Calculated properties

r²SCAN+D3(BJ) predicts that a sheet of WMoS4 (space group Pmmn) (1 layer) has a formation energy of -0.94 eV atom⁻¹.
PET-OMat-S (machine-learned potential) gives Sc$_{6}$InSnC$_{2}$ (space group No. 225) a formation energy of -0.77 eV atom⁻¹.
TPSS predicts that YInSc$_{3}$AlN$_{6}$ (space group No. 8) (remark: doubtful: it includes the strain energy of another functional's geometry) has a formation energy of -1.40 eV atom⁻¹.
r²SCAN+D3(BJ) predicts that Pt$_{3}$Au$_{2}$Ag (space group No. 38) (remark: doubtful: it includes the strain energy of another functional's geometry) has a formation energy of 0.00 eV atom⁻¹.
rSCAN gives AgGaSbCl (space group R3m) (remark: doubtful: it includes the strain energy of another functional's geometry) a formation energy of -0.39 eV atom⁻¹.
r2SCAN meta-GGA predicts that ScGe$_{2}$SbSe$_{5}$ (space group No. 156) (remark: doubtful: it includes the strain energy of another functional's geometry) has a formation energy of -0.67 eV atom⁻¹.
DFT-LDA predicts that PbSi$_{2}$N$_{4}$ (space group No. 160) (remark: doubtful: it includes the strain energy of another functional's geometry) has a formation energy of -0.59 eV atom⁻¹.
MACE-MPA-0+D3(BJ) (machine-learned potential) gives BiSeCl (space group No. 62) a formation energy of -0.81 eV atom⁻¹.
DFT (PBEsol) predicts that Fe2SnGe (space group P-6m2) has a formation energy of -0.09 eV atom⁻¹.
PBE+D3(BJ) gives Mg$_{4}$SO$_{3}$ (space group No. 221) a formation energy of -2.18 eV atom⁻¹.
r2SCAN meta-GGA gives TaNbP2 (space group Pc) a formation energy of -1.07 eV atom⁻¹.
r²SCAN+D3(BJ) gives Bi$_{3}$SbS$_{4}$Br$_{4}$ (space group No. 6) (remark: doubtful: it includes the strain energy of another functional's geometry) a formation energy of -0.75 eV atom⁻¹.
PET-OMat-S (machine-learned potential) predicts that ScCu$_{3}$ (space group No. 139) has a formation energy of -0.17 eV atom⁻¹.
PBE+D3(BJ) predicts that MgO (space group Fm-3m) (remark: doubtful: it includes the strain energy of another functional's geometry) has a formation energy of -2.74 eV atom⁻¹. As measured, it has a formation enthalpy of -601 kJ/mol (cubic).
PET-OMAD-S (machine-learned potential) gives ordered Si$_{3.5}$Ge$_{1.5}$C$_{2}$ (space group No. 44) a formation energy of 0.11 eV atom⁻¹.
r2SCAN meta-GGA predicts that ordered Cd$_{0.25}$Mg$_{0.25}$Zn$_{0.5}$Se$_{0.5}$Te$_{0.5}$ (space group No. 35) (remark: doubtful: it includes the strain energy of another functional's geometry) has a formation energy of -0.79 eV atom⁻¹.